DFT results

Sc2GeTe (R-3m), element: Ge; r²SCAN+rVV10, harmonic; r2SCAN+vdW rms vibrational amplitude of Ge per Cartesian direction at 298 K: 0.078 Å